When Cl trapped at a vacancy of Al in NiAl [Pm-3m] (Cl next to 8 Ni and 5 Al) is calculated with r2SCAN meta-GGA (remark: not checked against measurements; the small cell strains the interstitial, raising its energy; the lone vacancy reconstructs, with one Ni atom moved from its own site to a site of Al), the interstitial Cl–vacancy binding energy without zero-point correction (positive = attractive) is 3.96 eV and the binding energy E$_b$ between the vacancy and the Cl interstitial (zero-point vibrations included, positive if binding is favourable) is 4.00 eV.

We ran r2SCAN meta-GGA on Cl at a vacancy trap site in Pt (platinum) [Fm-3m] (Cl at a site neighboring 9 Pt) (remark: not checked against measurements; run without spin, though r2SCAN would give the crystal moments; the small cell strains the interstitial, raising its energy) and found that its interstitial Cl–vacancy binding energy without zero-point correction (positive = attractive) is 3.25 eV and its binding energy E$_b$ between the vacancy and the Cl interstitial (zero-point vibrations included, positive if binding is favourable) is 3.29 eV.

We ran RPBE on rescaled r²SCAN geometries on the bound Cl–vacancy pair, with the vacancy on the N site, in TaN (tantalum mononitride) [P-62m] (Cl coordinated by 5 Ta and 4 N) (remark: not checked against measurements; the small cell strains the interstitial, raising its energy) and found that its interstitial Cl–vacancy binding energy without zero-point correction (positive = attractive) is 3.26 eV and its trapping energy of interstitial chlorine at the vacancy (positive if trapping is favourable, including r2SCAN zero-point energy) is 3.25 eV.

When the bound Cl–vacancy pair, with the vacancy on the C site, in TaC (tantalum monocarbide) [Fm-3m] (Cl coordinated by 6 Ta and 12 C) is calculated with r²SCAN+rVV10 on rescaled r²SCAN geometries (remark: not checked against measurements; the small cell strains the interstitial, raising its energy), the interstitial Cl–vacancy binding energy without zero-point correction (positive = attractive) is 5.62 eV and the trapping energy of interstitial chlorine at the vacancy (positive if trapping is favourable, including r2SCAN zero-point energy) is 5.62 eV.